| compound | space group | system | method | result |
|---|---|---|---|---|
| YAgSb2 | P4/nmm | - | optB86b-vdW | net magnetization 0.00 μ_B/atom |
| Zr5AlPb2 | I4/mcm | (3 2 1) face | r2SCAN meta-GGA | work function Φ 3.82 eV |